Computed values

compound; symmetry; functional; result
LaAg2F8; I422; r2SCAN; "zz component of the F electric-field-gradient tensor in its principal axis system 15.4 ×10²¹ V/m²; fluorine electric field gradient (EFG) asymmetry parameter 0.09"
Ca2CrO4(IO3)2·H2O; P21/c; r2SCAN; "zz component of the Cr electric-field-gradient tensor in its principal axis system -2.12 ×10²¹ V/m²; chromium electric field gradient (EFG) asymmetry parameter 0.35; modulus of the chromium nuclear quadrupole coupling e²Qq/h 7.69 MHz; highest-frequency Cr NQR line 3.92 MHz"
orthorhombic Al6Mn; -; r2SCAN; "zz component of the Mn electric-field-gradient tensor in its principal axis system 1.14 ×10²¹ V/m²; manganese electric field gradient (EFG) asymmetry parameter 0.33; modulus of the manganese nuclear quadrupole coupling e²Qq/h 9.06 MHz; highest-frequency Mn NQR line 2.66 MHz"
Y2CoRhO6; P21/c; r2SCAN+U; "zz component of the Y electric-field-gradient tensor in its principal axis system -7.39 ×10²¹ V/m²; yttrium electric field gradient (EFG) asymmetry parameter 0.34; zz component of the Co electric-field-gradient tensor in its principal axis system -2.04 ×10²¹ V/m²; cobalt electric field gradient (EFG) asymmetry parameter 0.72; modulus of the cobalt nuclear quadrupole coupling e²Qq/h 20.7 MHz; highest-frequency Co NQR line 4.20 MHz"
AlS2Se3Y6; C2/m; r2SCAN; "zz component of the Al electric-field-gradient tensor in its principal axis system 2.46 ×10²¹ V/m²; aluminum electric field gradient (EFG) asymmetry parameter 0.23; modulus of the aluminum nuclear quadrupole coupling e²Qq/h 8.71 MHz; highest-frequency Al NQR line 2.59 MHz; zz component of the S electric-field-gradient tensor in its principal axis system 0.59 ×10²¹ V/m²; sulfur electric field gradient (EFG) asymmetry parameter 0.42"
BaSr2Al5; P63/mmc; r2SCAN; "zz component of the Ba electric-field-gradient tensor in its principal axis system -1.67 ×10²¹ V/m²; barium electric field gradient (EFG) asymmetry parameter 0.00; modulus of the barium nuclear quadrupole coupling e²Qq/h 9.51 MHz; highest-frequency Ba NQR line 4.76 MHz; zz component of the Sr electric-field-gradient tensor in its principal axis system 1.17 ×10²¹ V/m²; strontium electric field gradient (EFG) asymmetry parameter 0.00"
ZrNbAg2Ge4; P4mm; r2SCAN; "zz component of the Zr electric-field-gradient tensor in its principal axis system 3.04 ×10²¹ V/m²; zirconium electric field gradient (EFG) asymmetry parameter 0.00; modulus of the zirconium nuclear quadrupole coupling e²Qq/h 12.9 MHz; highest-frequency Zr NQR line 3.88 MHz; zz component of the Nb electric-field-gradient tensor in its principal axis system -2.51 ×10²¹ V/m²; niobium electric field gradient (EFG) asymmetry parameter 0.00"
C6H6LaNO8S; P-1; r2SCAN+rVV10; "zz component of the N electric-field-gradient tensor in its principal axis system 4.13 ×10²¹ V/m²; nitrogen electric field gradient (EFG) asymmetry parameter 0.05; modulus of the nitrogen nuclear quadrupole coupling e²Qq/h 2.04 MHz; highest-frequency N NQR line 1.56 MHz; zz component of the La electric-field-gradient tensor in its principal axis system -7.24 ×10²¹ V/m²; lanthanum electric field gradient (EFG) asymmetry parameter 0.22"
Au9Mg11Pd4; Cmmm; r2SCAN; "zz component of the Pd electric-field-gradient tensor in its principal axis system -3.86 ×10²¹ V/m²; palladium electric field gradient (EFG) asymmetry parameter 0.40; modulus of the palladium nuclear quadrupole coupling e²Qq/h 61.5 MHz; highest-frequency Pd NQR line 17.9 MHz"
C5H6N2OSe; P21/c; r2SCAN+rVV10; "zz component of the O electric-field-gradient tensor in its principal axis system -13.7 ×10²¹ V/m²; oxygen electric field gradient (EFG) asymmetry parameter 0.50; modulus of the oxygen nuclear quadrupole coupling e²Qq/h 8.50 MHz; highest-frequency O NQR line 2.44 MHz; zz component of the Se electric-field-gradient tensor in its principal axis system 51.9 ×10²¹ V/m²; selenium electric field gradient (EFG) asymmetry parameter 0.51"
AgO3Rh; R-3; r2SCAN; "zz component of the Ag electric-field-gradient tensor in its principal axis system 2.10 ×10²¹ V/m²; silver electric field gradient (EFG) asymmetry parameter 0.59; zz component of the Rh electric-field-gradient tensor in its principal axis system -4.55 ×10²¹ V/m²; rhodium electric field gradient (EFG) asymmetry parameter 0.28; zz component of the O electric-field-gradient tensor in its principal axis system -6.83 ×10²¹ V/m²; oxygen electric field gradient (EFG) asymmetry parameter 0.17"
Bi2CsPb2Rb; Imm2; r2SCAN+rVV10; "zz component of the Cs electric-field-gradient tensor in its principal axis system -0.57 ×10²¹ V/m²; cesium electric field gradient (EFG) asymmetry parameter 0.85; modulus of the cesium nuclear quadrupole coupling e²Qq/h 0.047 MHz; highest-frequency Cs NQR line 0.009 MHz; zz component of the Rb electric-field-gradient tensor in its principal axis system 0.182 ×10²¹ V/m²; rubidium electric field gradient (EFG) asymmetry parameter 0.34"
BaCu2S4Si; I222; r2SCAN; "zz component of the Ba electric-field-gradient tensor in its principal axis system 6.30 ×10²¹ V/m²; barium electric field gradient (EFG) asymmetry parameter 0.42; modulus of the barium nuclear quadrupole coupling e²Qq/h 35.9 MHz; highest-frequency Ba NQR line 18.5 MHz; zz component of the Cu electric-field-gradient tensor in its principal axis system -9.71 ×10²¹ V/m²; copper electric field gradient (EFG) asymmetry parameter 0.08"
AgIrPd2Sc4; R-3m; r2SCAN; "zz component of the Pd electric-field-gradient tensor in its principal axis system -1.95 ×10²¹ V/m²; palladium electric field gradient (EFG) asymmetry parameter 0.00; modulus of the palladium nuclear quadrupole coupling e²Qq/h 31.1 MHz; highest-frequency Pd NQR line 9.33 MHz; zz component of the Ag electric-field-gradient tensor in its principal axis system -1.32 ×10²¹ V/m²; silver electric field gradient (EFG) asymmetry parameter 0.00"
C12H14ClN4O7Re; P-1; r2SCAN+rVV10; "zz component of the Re electric-field-gradient tensor in its principal axis system -12.4 ×10²¹ V/m²; rhenium electric field gradient (EFG) asymmetry parameter 0.31; modulus of the rhenium nuclear quadrupole coupling e²Qq/h 584 MHz; highest-frequency Re NQR line 172 MHz; zz component of the Cl electric-field-gradient tensor in its principal axis system 0.47 ×10²¹ V/m²; chlorine electric field gradient (EFG) asymmetry parameter 0.41"
La2Rh4Si3Zn; P-4m2; r2SCAN; "zz component of the La electric-field-gradient tensor in its principal axis system -5.23 ×10²¹ V/m²; lanthanum electric field gradient (EFG) asymmetry parameter 0.52; modulus of the lanthanum nuclear quadrupole coupling e²Qq/h 26.0 MHz; highest-frequency La NQR line 5.43 MHz; zz component of the Zn electric-field-gradient tensor in its principal axis system 2.19 ×10²¹ V/m²; zinc electric field gradient (EFG) asymmetry parameter 0.00"